Calculated properties

HfMgSc6 [P4/mmm] by r2SCAN => unscreened plasma frequency 1.67 eV, RMS Fermi velocity 1.63 ×10⁵ m/s, ρλ 32.1 ×10⁻¹⁶ Ω m², ħω_p,min 1.41 eV, maximum plasma frequency 1.79 eV, ρλ along the most favorable axis 28.3 ×10⁻¹⁶ Ω m²